First-principles data

CoGaAlS4 [P4122]
functional: r2SCAN shifted to the HSE06 gap
RI (long-wavelength limit): 2.59
ε$_{∞}$: 6.72
589 nm refractive index: 2.85
optical anisotropy Δn in the long-wavelength limit: 0.062
birefringence value (Δn) at λ = 589 nm: 0.202
direct absorption onset at α = 1 μm⁻¹: 2.28 eV

cubic AlCuPdTi [F$\bar{4}$3m]
functional: r2SCAN meta-GGA
wavelength of the reflectance dip: 420 nm
reflectance at the dip minimum: 37 %

monoclinic ZnSr$_{2}$F$_{6}$ [P2$_{1}$/c]
functional: r2SCAN meta-GGA
bulk modulus K: 44 GPa

triclinic C$_{6}$H$_{16}$FeN$_{2}$O$_{6}$P$_{2}$ [P$\bar{1}$]
functional: r2SCAN+rVV10 shifted to the HSE06 gap
RI (long-wavelength limit): 1.89
ε$_{∞}$: 3.58
589 nm refractive index: 1.97
optical anisotropy Δn in the long-wavelength limit: 0.393
birefringence value (Δn) at λ = 589 nm: 0.499
V-number: 13

orthorhombic CuNa$_{3}$H$_{4}$ [Pmn2$_{1}$]
functional: r2SCAN meta-GGA
copper electric field gradient (V$_{zz}$): 0.86 ×10²¹ V/m²
η of the EFG at Cu: 0.28
abs(C$_{Q}$) for Cu: 4.58 MHz
highest NQR transition frequency for Cu: 2.32 MHz

Rb2CuAuO4 [Amm2]
functional: r2SCAN meta-GGA
electron effective mass: 2.10 m_e

cubic SnZrRa$_{2}$O$_{6}$ [Fm$\bar{3}$m]
functional: r2SCAN meta-GGA
formation energy per atom: -2.97 eV atom⁻¹

MoRu4Al3 [P4/mmm]
functional: r2SCAN meta-GGA
L*: 78
a*: -2
CIE 1976 b* coordinate: 0.00
CIE 1976 a,b chroma: 2

triclinic SrCuS$_{2}$O$_{8}$ [P$\bar{1}$]
functional: r2SCAN meta-GGA
distance between the nearest sulfur and oxygen atoms: 1.46 Å
distance between the nearest copper and oxygen atoms: 1.98 Å
distance between the nearest strontium and oxygen atoms: 2.74 Å

ScAg2Ga2 [R-3m]
functional: r2SCAN meta-GGA
formation energy per atom: -0.24 eV atom⁻¹

NiPd6Pt2 [C2/m]
functional: r2SCAN meta-GGA
calculated band gap: 0.00 eV

triclinic C$_{30}$H$_{22}$Cl$_{2}$CuN$_{2}$O$_{12}$ [P$\bar{1}$]
functional: r2SCAN+rVV10
volume per atom: 9.8 Å³/atom

rhombohedral PtPd$_{2}$Mg$_{4}$ [R$\bar{3}$m]
functional: r2SCAN meta-GGA
width of the energy range where the principal components of Re ε differ in sign: 0.00 eV
average imaginary part of the interband relative permittivity (800–2500 nm): 38

tetragonal SnCs$_{3}$F$_{7}$ [P4/mbm]
functional: HSE06 hybrid DFT
calculated direct gap E$_{g}$^dir: 5.88 eV
calculated E$_{g}$ (with SOC): 5.87 eV
calculated minimum direct band gap with spin-orbit coupling: 5.87 eV

hexagonal Al$_{3}$CrSc$_{3}$Si$_{2}$ [P$\bar{6}$2m]
functional: r2SCAN meta-GGA
average net Bader charge per Sc atom: 1.48 e
average net Bader charge per Cr atom: -1.34 e
average net Bader charge per Al atom: 0.65 e
average net Bader charge per Si atom: -2.52 e

hexagonal BeCaP [P6$_{3}$/mmc]
functional: r2SCAN meta-GGA
volume per atom: 17.0 Å³/atom